With Stillinger-Weber (force field), we obtain for the (0 1 0) surface of Zn₃Hg₂Se₃Te₂ [Cm] (t_film = 8.5 Å) a surface formation energy of 0.66 J m-2. With DFT-PBEsol, we obtain for the (0 1 0) surface of AlMnSi [Pnma] (t_film = 6.0 Å) a largest atomic spin magnetic moment of 2.714 μ_B. With BEEF-vdW, we obtain for a (100) film of ZrCoPt2 (about 8 Å thick ({110} on the underlying tetragonal axes)) a WF of 4.53 eV. With DFT (r2SCAN), we obtain for the (112̄0) surface of IrCr [P6̄m2] (t_film = 9.3 Å) a calculated band gap Eg of 0.00 eV. With HSE12, we obtain for the (1 0 0) surface of CrRbI₃ [C2/m] (t_film = 13.6 Å) (remark: doubtful: the cell's symmetry or starting geometry may have kept it from a lower structure) an ionization energy of 4.83 eV. Calculations on the (112̄0) surface of ordered Mg₀.₅Hg₀.₅I [R3̄m] (t_film = 8.2 Å) with optPBE-vdW (remark: doubtful: the cells may differ in a second way, such as a distortion that only some of them made, so their differences needn't come from the stated change) yield a calculated band gap Eg of 2.55 eV. With PBEsol+D3(BJ), we obtain for the (1 1 1) surface of bcc strontium (t_film = 8.1 Å) a WF of 2.48 eV. In experiments on Sr (Fm-3m), the work function is 2.6 eV (value at 0 K). Calculations on Sb_Te (next to 4 Cd) in HgCd₃SeTe₃ [P3m1] (1 out of 12) with PET-MAD-S 1.6 (machine-learned potential) yield a ΔE_sub of 1.52 eV. Calculations on plutonium oxybromide [P4/nmm] with PBEsol+SOC yield a net magnetization of 1.56 μB/atom. Calculations on AlV₄MgC₂ [P6̄m2] with optB88-vdW yield a DOS near EF (about ±0.4 eV) of 0.662 states/eV per atom. Calculations on NiCa₂C₂ [P3̄m1] with hybrid DFT (HSE06) yield a DOS near EF (about ±0.4 eV) of 0.411 states/eV per atom. Calculations on Ni₄Pd₄ScY₂₃ [Pm] with hybrid DFT (HSE06) yield a calculated electronic gap between occupied and empty levels of 0.000 eV. Calculations on Heusler FeCo2Ge [Fm-3m] with vdW-DF2 yield a DOS near EF (about ±0.4 eV) of 1.202 states/eV per atom, a spin polarization P close to the Fermi level of -64.49 % and a largest atomic spin magnetic moment of 2.836 μ_B. With MACE-MPA-0 (machine-learned potential), we obtain for CoZn₃F₈ [C2/m] a bulk elastic modulus of 97 GPa. With EAM (force field), we obtain for Ni₄Co [I4/m] an elastic constant C44 of 119.9 GPa, a Poisson's ratio (Voigt–Reuss–Hill average) of 0.304, a longitudinal wave speed cL in a polycrystal of 5.675 km s⁻¹, a transverse elastic wave velocity in the polycrystal of 3.009 km s⁻¹ and an elastic Debye temperature θD of 450.9 K. With SG4, we obtain for neutral Vac_La in Ru₂LaSrSi₂ [P4mm] (24 atoms/cell) a DOS near EF (about ±0.4 eV) of 0.566 states/eV per atom. With revTPSS, we obtain for Au_Rh in RhCr₂ [Fd3̄m] (1 out of 8) a DOS near EF (about ±0.4 eV) of 0.894 states/eV per atom. Calculations on neutral La_Pd (site 3 of 3) in Pd₅PtLa₂ [Pbam] (32 atoms/cell) with rev-vdW-DF2 yield a DOS near EF (about ±0.4 eV) of 0.242 states/eV per atom. With optB88-vdW, we obtain for CrB-type NbB [Cmcm] a DOS near EF (about ±0.4 eV) of 0.248 states/eV per atom. Calculations on Au_Rh in InZnRhSr [R3m] (1 out of 8) with DFT (LDA) (remark: doubtful: it includes the strain energy of another functional's geometry) yield a ΔE_sub of -0.29 eV. With DFT (r2SCAN), we obtain for GaInAl₂N₄ [I4̄] a mean atomic volume of 11.8 Å3/atom. Calculations on IGZO [Cm] with DFT (r2SCAN) yield a median optical transition energy of 9.327 eV. Calculations on Pt₂SnTiSe₈ [P1̄] with r2SCAN+SOC yield a DOS near EF (about ±0.4 eV) of 0.228 states/eV per atom. With r2SCAN+rVV10, we obtain for As_Te (site 1 of 4) in Hg₃Cd₅Se₄Te₄ [Pm] (1 out of 8) a ΔE_sub of 1.53 eV. With HSE06+D3(BJ), we obtain for neutral Vac_Hf (site 1 of 2) in Ta₂Hf₂SSe₇ [P3m1] (36 atoms/cell) a DOS near EF (about ±0.4 eV) of 0.359 states/eV per atom. Calculations on Au_Ni (next to 3 Fe and 9 Ni) in Ni₈Co₃Fe [P3̄1m] (1 out of 24) with r2SCAN+rVV10 (remark: doubtful) yield a net spin magnetisation per cell of 41.43 μ_B. With DFT (r2SCAN), we obtain for Li₂TeF₆ [P3̄1m] an elastic constant C13 of 46.86 GPa, an elastic constant C33 of 105.6 GPa, an elastic constant C44 of 47.50 GPa, a Poisson's ratio (Voigt–Reuss–Hill average) of 0.263, a longitudinal wave speed cL in a polycrystal of 5.119 km s⁻¹ and a transverse elastic wave velocity in the polycrystal of 2.904 km s⁻¹. With hybrid DFT (HSE06), we obtain for BiScSr₂O₆ [R3̄] a calculated band gap Eg of 3.95 eV. With DFT (r2SCAN), we obtain for the (010) surface of Hf2RuPdBi2 [I-42d] (4.5 Å film) (remark: doubtful: it includes the strain energy of another functional's geometry) a surface formation energy of 1.26 J m-2. With DFT-PBEsol, we obtain for the (10-11) surface of Ti2Cr2C3 [R-3m] (10.1 Å film) a surface formation energy of 3.21 J m-2. Calculations on Pd₂PtNi₇Ru₂ [I4mm] with PET-OMat-S (machine-learned potential) yield a modulus of rigidity (Hill average) of 91.27 GPa, an E_VRH of 238.6 GPa, a Γ-point frequency of the computational cell's topmost phonon branch of 256.9 cm^-1, an E_mix (ref. RuPt₄Pd and RuNi₄Pd, both P4/mmm) of -14.46 meV/atom, a Poisson's ratio (Voigt–Reuss–Hill average) of 0.307 and a longitudinal wave speed cL in a polycrystal of 5.386 km s⁻¹. With DFT-PBEsol, we obtain for neutral Vac_As (site 2 of 3) in Al₈P₂As₃Sb₃ [Cm] (32 atoms per supercell, pure elements as reference) a formation energy of 3.56 eV.